iodine ad-atom on a single freestanding sheet of 2H-phase WS2 by HSE => lowest-energy charge state for a mid-gap Fermi level 0.00 e, highest stable charge state 0.00 e, most negative thermodynamically stable charge -1 e
1T-SnSe2 (monolayer, free-standing), defect: Al adatom by dielectric-dependent range-separated hybrid r²SCAN => lowest-energy charge state for a mid-gap Fermi level 1 e, highest stable charge state 1 e, most negative thermodynamically stable charge 0.00 e
O/β-antimonene (adatom on a free-standing monolayer) by dielectric-dependent range-separated hybrid r²SCAN => lowest-energy charge state for a mid-gap Fermi level 0.00 e, only stable charge state q 0.00 e
Si on Sn's site in free-standing monolayer 1T-SnS2 by r²SCAN+rVV10 (remark: a further charge may be stable) => lowest-energy charge state for a mid-gap Fermi level 0.00 e
Zn substituting for Ga in free-standing monolayer GaS by HSE => lowest-energy charge state for a mid-gap Fermi level -1 e, highest stable charge state 1 e, most negative thermodynamically stable charge -1 e
substitutional Au on the S site in freestanding 1T-HfS2 monolayer by r²SCAN+rVV10 => lowest-energy charge state for a mid-gap Fermi level 1 e
one H adatom on unsupported puckered single-layer GeS by dielectric-dependent range-separated hybrid r²SCAN => lowest-energy charge state for a mid-gap Fermi level 1 e, highest stable charge state 1 e, most negative thermodynamically stable charge -1 e
Nb_W in freestanding 1L WSe2 (2H phase, biaxial strain ε = −2%) by dielectric-dependent range-separated hybrid r²SCAN => lowest-energy charge state for a mid-gap Fermi level -1 e, highest stable charge state 0.00 e, most negative thermodynamically stable charge -1 e
Sn on Te's site in free-standing monolayer 2H-MoTe2 by rev-vdW-DF2 => lowest-energy charge state for a mid-gap Fermi level 0.00 e
1T-ZrS2 (monolayer, free-standing), defect: Au adatom by dielectric-dependent range-separated hybrid r²SCAN => lowest-energy charge state for a mid-gap Fermi level 1 e, highest stable charge state 1 e, most negative thermodynamically stable charge -1 e
a vacancy of Cl in free-standing monolayer BiOCl by rev-vdW-DF2 => lowest-energy charge state for a mid-gap Fermi level 1 e
interstitial Pt inside the layer in free-standing monolayer 1T-PtSe2 by dielectric-dependent range-separated hybrid r²SCAN => lowest-energy charge state for a mid-gap Fermi level 0.00 e, highest stable charge state 1 e, most negative thermodynamically stable charge -1 e
Ti-doped 2H-MoSe2 monolayer (free-standing) with Ti replacing Mo and a neighbouring adsorbed H atom by HSE => lowest-energy charge state for a mid-gap Fermi level -1 e, highest stable charge state 0.00 e, most negative thermodynamically stable charge -1 e
Mo substitutional at the W site of freestanding single-layer 2H-WTe2 by r²SCAN+rVV10 => lowest-energy charge state for a mid-gap Fermi level 0.00 e
N substituting for S beside an empty S site in the other S sublayer of an unsupported 2H-MoS2 monolayer by dielectric-dependent range-separated hybrid r²SCAN => lowest-energy charge state for a mid-gap Fermi level 0.00 e, highest stable charge state 1 e, most negative thermodynamically stable charge -1 e
substitutional Zn on the Ge site in a freestanding puckered GeSe monolayer by rev-vdW-DF2 => lowest-energy charge state for a mid-gap Fermi level 0.00 e
lone F adatom on free-standing Cairo-pentagonal monolayer PdS2 by HSE => lowest-energy charge state for a mid-gap Fermi level 0.00 e, highest stable charge state 1 e, most negative thermodynamically stable charge -1 e
Bi on P's site in free-standing monolayer phosphorene by dielectric-dependent range-separated hybrid r²SCAN => lowest-energy charge state for a mid-gap Fermi level 0.00 e, only stable charge state q 0.00 e
Se_S in free-standing monolayer Janus 2H-WSSe by rev-vdW-DF2 => lowest-energy charge state for a mid-gap Fermi level 0.00 e
Nb on Hf's site in free-standing monolayer 1T-HfSe2 by HSE => lowest-energy charge state for a mid-gap Fermi level 0.00 e, highest stable charge state 1 e, most negative thermodynamically stable charge -1 e
Sb_B–V_N complex in free-standing monolayer h-BN by r²SCAN+rVV10 => lowest-energy charge state for a mid-gap Fermi level 0.00 e
substitutional N on the Se site in a freestanding puckered SnSe monolayer by HSE => lowest-energy charge state for a mid-gap Fermi level -1 e, highest stable charge state 1 e, most negative thermodynamically stable charge -1 e
a vacancy of N in free-standing monolayer ZrNCl (β) by HSE (remark: a further charge may be stable) => lowest-energy charge state for a mid-gap Fermi level 1 e, highest stable charge state 2 e, most negative thermodynamically stable charge 0.00 e